Computed values

Calculations on a (100) slab of Mo4Zr (space group I4/m) (d_slab = 10.7 Å) with HSE06 yield a DOS within ~0.2 eV of E_F of 0.654 states/eV per atom.